Calculated properties

Compound	Symmetry	Method	Remark	Electron band mass [m0]
Pb3 Sn1 Te4	C2/m	AM05	doubtful	0.12
Na1 Rh1 S1 Se1	R3m	N12	-	0.32